Computed values

| formula | space group | method | mean distance from the Y site to its 4 nearest neighbours [Å] |
|---|---|---|---|
| Al2YIn3N6 | Cm | PBE | 2.211 |
| AlY2BN4 | Pm | PBEsol | 2.389 |
| Al2YScN4 | Pm | PBE | 2.246 |
| Y3Ga2Al3N8 | Pm | r2SCAN | 2.226 |
| AlGa2YN4 | Cm | PBE | 2.184 |